When Fe on Ga's site next to Zn on Ga's site in wurtzite GaN (P63mc) (charge -1, spin 5/2, about Cs symmetry, nucleus: Ga with 4 N at 1.94 to 1.95 Å, 3.19 Å from the atom with the most spin, mean of 2 alike, the higher in isotropic coupling's size of 2 such) is calculated with DD-PBE0 on HSE06 geometries, the ⁶⁹Ga nuclear quadrupole coupling eQV_zz/h is 1.53 MHz and the net unpaired spin inside the atomic Voronoi polyhedron is 0.009 electrons.
When Ca on Ga's site next to a vacancy of O in beta-Ga2O3 (C2/m) (charge +2, spin 1/2, on the Ga site with 4 O at a mean 1.84 Å and the O site with 3 Ga at a mean 1.91 Å, about C1 symmetry, nucleus: Ga with 4 O at 1.81 to 1.90 Å, 1.9 Å from the atom with the most spin) is calculated with r²SCAN on HSE06 geometries, the ⁶⁹Ga nuclear quadrupole coupling eQV_zz/h is 28.2 MHz and the net unpaired spin inside the atomic Voronoi polyhedron is -0.007 electrons.